{"formula": "monoclinic HfO2", "case": "Ba–C complex (Ba_Hf–C_O), net charge +2, oxygen site of coordination number 3, defect symmetry C1", "xc": "HSE06 at r2SCAN's lattice", "remark": "the structure may be metastable in r2SCAN", "⟨d(C–O)⟩ over 2 O neighbors of the defect C [Å]": 1.302}
{"formula": "monoclinic Ga2O3", "case": "Be–C complex (Be_Ga–C_O), charge state +3, 6-fold coordinated Ga site and 4-fold coordinated O site, C1 symmetry but close to Cs", "xc": "HSE06 at r2SCAN's lattice", "⟨d(C–O)⟩ over 2 O neighbors of the defect C [Å]": 1.279, "shortest Be–O bond length at the defect [Å]": 1.564}